Calculated properties

Formula & Space group & System & Method & Result \\
\hline
MgYCu4 & F-43m & - & DFT (PBEsol) & electron-phonon interaction constant lambda 0.245; electron MFP at 300 K 9.998 nm \\
ZrNbTiN$_3$ & P$\bar{3}$m1 & - & r²SCAN+rVV10 & average volume per atom 11 Å3/atom \\
TlInS & Cmcm & (001) biaxial strain, ε = -2.4% & PET-OMAD-S (machine-learned potential) & lowest zone-centre optic mode frequency (negative when imaginary) 16.29 1/cm \\
Nb2SO3 & Pm & - & r²SCAN+D3(BJ) & average volume per atom 15 Å3/atom \\